DFT results

Cd4Zn4Se7Te in P3m1, Sb substituting for Se (site 7 of 7), 14.3% Sb by PBEsol (remark: doubtful) → total magnetization of the cell 0.099 Bohr magnetons, largest local spin magnetic moment μ_spin 0.035 Bohr magnetons
CaTiGe2O7 in C2, N substituting for O (site 2 of 4), 1 in 21 by LDA → total magnetization of the cell 1 Bohr magnetons, largest local spin magnetic moment μ_spin 0.892 Bohr magnetons
orthorhombic ZnGeO3 in Pnma, bismuth at the germanium position (Bi_Ge), 1 in every 8 substituted by PBEsol (remark: doubtful: the k-mesh, or the interpolation on it, may be too coarse) → total magnetization of the cell 0.926 Bohr magnetons
rhombohedral β-CuCNS, iron at the copper position (Fe_Cu), 1 in every 8 substituted by PBEsol → total magnetization of the cell 3 Bohr magnetons, largest local spin magnetic moment μ_spin 2.240 Bohr magnetons
GaAlNP in Pmn21, neutral N interstitial, 32-atom cell by LDA (remark: doubtful: the moment doesn't fit the electron count, so bands are partly filled on this k-mesh) → total magnetization of the cell 0.757 Bohr magnetons, largest local spin magnetic moment μ_spin 0.420 Bohr magnetons
monoclinic HfMo2CrN4 in Pm, neutral hafnium vacancy (V_Hf) (site 2 of 2), supercell size: 32 atoms by HSE06 → total magnetization of the cell 0.055 Bohr magnetons, largest local spin magnetic moment μ_spin 2.596 Bohr magnetons
scheelite-type YVO4 in I41/a, neutral oxygen vacancy (Vac_O), supercell size: 24 atoms by r²SCAN → total magnetization of the cell 2 Bohr magnetons
rhombohedral Tl2MnSnCl6 in R-3, indium at the manganese position (In_Mn), 1 in every 4 substituted by r²SCAN (remark: not the ground state; doubtful: the moment doesn't fit the electron count, so bands are partly filled on this k-mesh) → total magnetization of the cell 15 Bohr magnetons, largest local spin magnetic moment μ_spin 4.523 Bohr magnetons
SnGe12Si3 in Pm, In substituting for Ge (site 12 of 12), 1 in 24 by LDA (remark: doubtful) → total magnetization of the cell 0.000 Bohr magnetons, largest local spin magnetic moment μ_spin 0.000 Bohr magnetons
monoclinic Li3AlGa2O6 in C2/m, neutral lithium vacancy (V_Li) (site 2 of 2), supercell size: 36 atoms by PBEsol+D3 → total magnetization of the cell 0.993 Bohr magnetons, largest local spin magnetic moment μ_spin 0.070 Bohr magnetons
CuBC4N4 in P-43m, Ga substituting for Cu, 1 in 4 by r²SCAN → total magnetization of the cell 2 Bohr magnetons, largest local spin magnetic moment μ_spin 0.089 Bohr magnetons
ZrMnIr in C2/m, Ti substituting for Mn, 1 in 12 by PBEsol (remark: doubtful) → total magnetization of the cell 1.589 Bohr magnetons
Hg10SSeTe8 in P1, Bi substituting for Te (site 7 of 8), 1 in 16 by PBEsol (remark: doubtful: the moment doesn't fit the electron count, so bands are partly filled on this k-mesh) → total magnetization of the cell 0.555 Bohr magnetons, largest local spin magnetic moment μ_spin 0.093 Bohr magnetons
orthorhombic Mg5Zn3O8 in F222, neutral interstitial fluorine atom (F_i), supercell size: 32 atoms by r²SCAN → total magnetization of the cell 1 Bohr magnetons, largest local spin magnetic moment μ_spin 0.676 Bohr magnetons
tetragonal Sr2CrTaO6 in I4/m, neutral strontium vacancy (V_Sr), supercell size: 30 atoms by r²SCAN+rVV10 (remark: not the ground state) → total magnetization of the cell 7 Bohr magnetons
15R-SiC in R3m, V substituting for Si (site 5 of 5), 1 in 35 by r²SCAN+D3(BJ)-ATM (remark: doubtful: the cell isn't fully relaxed) → total magnetization of the cell 1 Bohr magnetons, largest local spin magnetic moment μ_spin 0.828 Bohr magnetons
tetragonal BaTiN2 in P4/nmm, neutral nitrogen vacancy (V_N) (4-fold site), supercell size: 32 atoms by r²SCAN (remark: doubtful) → total magnetization of the cell 0.111 Bohr magnetons, largest local spin magnetic moment μ_spin 0.012 Bohr magnetons
monoclinic InVO4 in C2/m, Ti substituting for In (site 2 of 2), 1 in 4 by HLE17 → total magnetization of the cell 1 Bohr magnetons, largest local spin magnetic moment μ_spin 0.977 Bohr magnetons
monoclinic fergusonite LuNbO4, phosphorus at the oxygen position (P_O) (4-fold site), with 3.12% phosphorus by PBEsol → total magnetization of the cell 1 Bohr magnetons, largest local spin magnetic moment μ_spin 0.364 Bohr magnetons
CsKIn2I4 in P2/m, neutral In vacancy (site 2 of 2), 32-atom cell by DD-RSH-CAM → total magnetization of the cell 1 Bohr magnetons, largest local spin magnetic moment μ_spin 0.186 Bohr magnetons
langasite-type Pb3Mn3P2TeO14, nitrogen at the phosphorus position (N_P), 1 in every 4 substituted by PBEsol (remark: not the ground state) → total magnetization of the cell 30 Bohr magnetons, largest local spin magnetic moment μ_spin 4.052 Bohr magnetons
cubic La2O3, tungsten at the lanthanum position (W_La) (site 1 of 2), 1 in every 16 substituted by AM05 → total magnetization of the cell 3 Bohr magnetons
rhombohedral Cd7Se2Te5 in R3m, neutral interstitial hydrogen atom (H_i), supercell size: 42 atoms by r²SCANh (remark: doubtful) → total magnetization of the cell 0.500 Bohr magnetons, largest local spin magnetic moment μ_spin 0.046 Bohr magnetons
trigonal PbCo2F6 in P-31m, neutral native cobalt interstitial (Co_i), supercell size: 27 atoms by WC → total magnetization of the cell 19 Bohr magnetons, largest local spin magnetic moment μ_spin 2.635 Bohr magnetons
tetragonal WPt6Ni in P4/mmm, neutral platinum vacancy (V_Pt) (next to 8 Pt and 4 W), supercell size: 32 atoms by vdW-DF (remark: doubtful) → total magnetization of the cell 1.511 Bohr magnetons
monoclinic HfVO4 in C2/m, nitrogen at the oxygen position (N_O) (site 1 of 4), 1 in every 24 substituted by r²SCAN → total magnetization of the cell 5 Bohr magnetons, largest local spin magnetic moment μ_spin 0.794 Bohr magnetons
Sr2Sb in I4/mmm, Pb substituting for Sb, 1 in 10 by N12 (remark: doubtful) → total magnetization of the cell 0.006 Bohr magnetons, largest local spin magnetic moment μ_spin 0.000 Bohr magnetons
cubic AlVO4 in F-43m, germanium at the aluminum position (Ge_Al), with 25% germanium by r²SCAN → total magnetization of the cell 1 Bohr magnetons, largest local spin magnetic moment μ_spin 0.215 Bohr magnetons
monoclinic Ca2MnSbO6 in P21/m, platinum at the manganese position (Pt_Mn), 1 in every 4 substituted by optPBE-vdW (remark: not the ground state) → total magnetization of the cell 13 Bohr magnetons, largest local spin magnetic moment μ_spin 3.860 Bohr magnetons
trigonal Ga7AlSe8 in P3m1, neutral selenium-on-gallium antisite (Se_Ga) (site 6 of 7), supercell size: 48 atoms by r²SCAN+D3(BJ) → total magnetization of the cell 1 Bohr magnetons, largest local spin magnetic moment μ_spin 0.317 Bohr magnetons
cubic Sc2Ni2O7 in Fd-3m, dysprosium at the scandium position (Dy_Sc), 1 in every 8 substituted by PBEsol (remark: doubtful) → total magnetization of the cell 5.224 Bohr magnetons, largest local spin magnetic moment μ_spin 4.978 Bohr magnetons
t-ZrO2, rhodium at the zirconium position (Rh_Zr), 1 in every 16 substituted by r²SCAN → total magnetization of the cell 1 Bohr magnetons, largest local spin magnetic moment μ_spin 0.613 Bohr magnetons